First-principles data

* Sc5As2Se2 (Cmce, #64): r2SCAN meta-GGA net moment 0.00 μB per atom
* bixbyite In2O3 (Ia-3, #206): DD-RSH-CAM with spin-orbit coupling calculated excess of the least direct gap over the band gap by DD-RSH-CAM 0.00 eV
* FeY20Si11 (Amm2, #38): r2SCAN meta-GGA density 4.49 g/cm³, energy above competing phases 24 meV/atom, cohesive energy 5.02 eV/atom, states at Fermi level 0.41 per eV per atom
* V3B4 (Immm, #71), (112) surface: the study of adsorption in HSE06+D4 (starting from r2SCAN's structures) adsorption energy of O by HSE06+D4 -1.41 eV
* InSc3Na4Si8O24 (P2, #3): r2SCAN meta-GGA volume 11.5 Å³ per atom
* Tm2Si9B36C (Cm, #8): HSE06 hybrid DFT (remark: 4f levels left out) calculated least direct gap 2.11 eV, calculated band gap with spin-orbit coupling 1.87 eV
* InAsSe3 (Cmc21, #36): rev-vdW-DF2 volume 24.9 Å³ per atom
* Zn9Au2Na (I41/amd, #141), (100) surface: r2SCAN meta-GGA (remark: perhaps lowered by a distortion) surface energy 0.87 J/m²
* Cu3Ni7 (C2/m, #12): r2SCAN meta-GGA elongation of the equilibrium shape 1, flatness of the equilibrium shape 1, mean surface energy of the equilibrium shape 2.049 J/m², formation energy of a 5 nm particle 0.234 eV per atom, sphericity of the equilibrium shape 0.92
* HgCu2SiS4 (Pmn21, #31): HSE06 hybrid DFT complexity factor of the holes in HSE06 1.2, hole mass in HSE06, in the lightest direction 0.58 mₑ, hole mass in HSE06, in the heaviest direction 2.00 mₑ, least vertical distance from the holes' band to the next, near its edge, in HSE06 0.10 eV, assured complexity factor of the holes in HSE06 1.1, assured density-of-states mass of the holes in HSE06 1.01 mₑ
* C15b Ni4MgCa, (111) surface: r2SCAN meta-GGA surface energy 1.51 J/m²
* GaZn2AgSe4 (I-42m, #121), (102) surface: r2SCAN+rVV10 surface energy 0.52 J/m²
* AlSiCN (P3m1, #156): HSE06 hybrid DFT calculated band gap 4.43 eV
* TiFe3O8 (Immm, #71): r2SCAN meta-GGA bulk modulus 163 GPa
* Li2NaSb (Fm-3m, #225), (331) surface: r2SCAN+rVV10 surface energy 0.63 J/m²
* Zr8CrGe7O32 (I-4, #82): HSE06 hybrid DFT calculated band gap 3.61 eV
* ZrCaN2 (R-3m, #166): r2SCAN+rVV10 shear modulus 136 GPa, Young's modulus 326 GPa
* YB5O9 (P21/c, #14): r2SCAN meta-GGA energy of formation -2.83 eV per atom
* InNiLa (P-62m, #189): r2SCAN+rVV10 volume 22.0 Å³ per atom
* NiZrGe (P-62m, #189): r2SCAN meta-GGA volume 15.6 Å³ per atom
* FeMn4Ge (Cm, #8): r2SCAN meta-GGA mean energy of a set of vacancies 1.01 eV
* Mg2CaAs2 (P-3m1, #164), (0001) surface: r2SCAN+rVV10 surface energy 0.82 J/m²
* CsSbS2 (P21/c, #14), (100) surface: r2SCAN meta-GGA ionization potential 4.87 eV
* SrYCuS3 (Pnma), (101) surface: r2SCAN meta-GGA ionization potential 4.68 eV
* ordered MgTe0.2Se0.8 (I-4m2, #119): r2SCAN meta-GGA calculated band gap 2.53 eV
* La2TeI2 (R-3m, #166): r2SCAN+D4 volume 39.3 Å³ per atom
* InAsTe (Pnma): r2SCAN+rVV10 density 5.79 g/cm³, energy above competing phases 70 meV/atom, cohesive energy 2.97 eV/atom [observed: InAsTe (cubic): density = 6.1 g/cm³ (calculated from lattice parameter, X-ray diffraction)]
* NbGeSb (P4/nmm, #129), (001) surface, slab: large: RPBE adsorption energy of O by RPBE 0.79 eV
* Fe4Zr3Si4 (Immm, #71): r2SCAN meta-GGA density 6.24 g/cm³, energy above competing phases 18 meV/atom, cohesive energy 5.57 eV/atom, states at Fermi level 0.48 per eV per atom
* hexagonal Pd2Ge, (0001) surface: r2SCAN meta-GGA (remark: on the Pd3Ge side of (0001), next to Pd) barrier to splitting adsorbed H2S in r2SCAN 0.29 eV, transition-state energy for splitting H2S in r2SCAN -0.324 eV, energy of H2S's fragments side by side in r2SCAN -0.92 eV
* Sc5MgN6 (C2/m, #12), (131) surface: r2SCAN meta-GGA work function 4.55 eV
* ReTa3 (Fm-3m, #225), (111) surface: r2SCAN meta-GGA work function 3.81 eV